| Formula | System | Method | Remark | Transition level above valence band of amorphous InGaZnO4 (+4/+3) [eV] |
|---|---|---|---|---|
| N on O's site near the interface of amorphous SiO2 on amorphous InGaZnO4 | 6.5 Å into the amorphous InGaZnO4 from interface 1 | r2SCAN meta-GGA | one site in one model; one charge is only metastable; the glass itself may hold the carrier; includes a wider rearrangement of the stack; an unsure charge correction; the same calculation in HSE06 missed its lab check | 1.67 |